First-principles data

## Si$_{2}$H$_{6}$* dissociation into SiH$_{3}$SiH$_{2}$* and H* on the Si-terminated (112) surface of tetragonal MoSi$_{2}$ with 16.9 preadsorbed F atoms per nm², slab area 1.24 × 10⁻¹⁴ cm² per cell
optB88-vdW//rev-vdW-DF2 results
remark: the same calculation in rev-vdW-DF2 missed its lab check on clean surfaces' barriers; the layer has a lower arrangement that the search missed; the surface itself rearranges; the layer rearranges into a higher form than its reference, and a lower one may exist; may include a further rebuilding of the surface
transition-state energy relative to the gas-phase reactant: 0.85 eV
change in transition-state energy from the clean surface, with both energies relative to the gas: 0.82 eV

## (101)-oriented alpha-cristobalite SiO$_{2}$ with a silanol number of 4.9 OH/nm2 (all single silanols), reaction O-InMe2* + OH → O-InMe(OH)* + Me (ligand's substitution by a radical; following O-H* + InMe3 → O-InMe2* + CH4; the grafted In is bonded to one O and one OH of the surface), simulation box cross-sectional area: 1.63 nm2
r2SCAN+rVV10 results
newly formed In–O bond distance in the final state: 2.04 angstrom

## bare (1$\bar{1}$02)-oriented α-Al$_{2}$O$_{3}$ substrate, ordered monolayer of the alcohol C4H10O (R-OH → RO* + H*, R = butyl, H* on a surface anion), surface density 4.11 molecules per nm², 1 in each cell
rev-vdW-DF2 results
remark: this kind of calculation missed its lab check; such changes were mostly too negative
work function change upon coating (vacuum level shift, no band bending): -0.47 eV

## β-Si$_{3}$N$_{4}$ (0001) with surface densities of 6.0 nm⁻² for OH and 6.0 nm⁻² for NH, C atom (in C11H24N3Zr; bonded to 3 H and N; one of 6 alike) of reacted ZrCp(NMe2)3 (turned into C11H24N3Zr (with H from the slab, on O)), adsorbed at an areal density of 0.67/nm²
PBEsol ΔSCF on r2SCAN+rVV10 geometries results
remark: not checked against measurements; the surface is metastable, as it has a lower form; other products may be lower
ΔE$_{B}$(C 1s) vs. gas-phase CpZr[N(CH3)2]3 (C bonded to 3 H and N): -0.19 eV